First-principles data

| Formula | Space group | Method | Volume per atom [Å3/atom] |
|---|---|---|---|
| rhombohedral AuGa4Sb | R-3m | PET-MAD-S 1.6 (machine-learned potential) | 21.6 |